Computed values

Task: estimate the DFT (PBE) result for MoHfSi (Pnma).
Answer: ρ 10.07 g/cc, average nearest-neighbour interatomic distance 2.589 Å, unit-cell parameter a 6.959 Å, b lattice parameter 3.494 Å, c-axis lattice parameter 8.202 Å and Mo-site bond length averaged over the 4 nearest neighbours 2.582 Å

Task: estimate the DFT (PBEsol) result for HgWRb₂F₆ (Fm3̄m).
Answer: ρ 4.969 g/cc, average nearest-neighbour interatomic distance 2.350 Å, unit-cell parameter a 9.636 Å and W-site bond length averaged over the 6 nearest neighbours 1.969 Å

Task: estimate the DFT (PBEsol) result for HfNb3Se5O3 (Pmm2).
Answer: ρ 6.433 g/cc, average nearest-neighbour interatomic distance 2.204 Å, unit-cell parameter a 3.339 Å, b lattice parameter 8.932 Å, c-axis lattice parameter 7.792 Å and average Nb-site bond length (first coordination sphere) 1.952 Å

Q: What does DFT-LDA give for WS₃ (P4̄2₁m)?
A: The ρ is 4.728 g/cc, the average nearest-neighbour interatomic distance is 2.222 Å, the unit-cell parameter a is 9.167 Å, the c-axis lattice parameter is 4.682 Å and the average S-site bond length (first coordination sphere) is 2.291 Å.